Q: What does hybrid DFT (HSE06) give for BaPbRu2O6 [#44]?
A: The calculated energy gap is 0.00 eV.